r2SCAN+rVV10 run on monoclinic PbGe3Se4 (Pm, no. 6), +1.5% equibiaxial strain in (001) finished: maximum first-shell bond length around lead = 3.547 angstrom, strain component in the direction normal to (001) = -0.660 %
DFT-PBEsol run on orthorhombic SrPbTi2O6 (Pmm2, no. 25) finished: maximum first-shell bond length around lead = 2.567 angstrom